Q: What does PBEsol give for ordered CdSe0.2Te0.8 (space group I-4m2)?
A: The lowest optical phonon at the zone centre (negative if imaginary) is 29.22 cm⁻¹, the mean lattice thermal conductivity at 300 K is 4.109 W/(m K), the lattice thermal conductivity across the c axis at 300 K is 4.389 W/(m K) and the mean lattice thermal conductivity at 300 K with a single isotope of each element is 4.157 W/(m K).

Task: estimate the r2SCAN result for ordered Sr0.5Ca0.5Cd (space group Fm-3m).
Answer: lowest optical phonon at the zone centre (negative if imaginary) 57.66 cm⁻¹, electron-phonon coupling constant λ 0.397 and electrons' mean free path at 300 K 7.672 nm

Q: What does HISS give for Cu3Au-type HfIr3 (strained +1.5% in shear between [001] and [110])?
A: The lowest optical phonon at the zone centre (negative if imaginary) is 147.1 cm⁻¹.

Task: estimate the optPBE-vdW result for kesterite-type Cu2ZnGeTe4 (-1.5% (001) biaxial strain).
Answer: lowest optical phonon at the zone centre (negative if imaginary) 47.91 cm⁻¹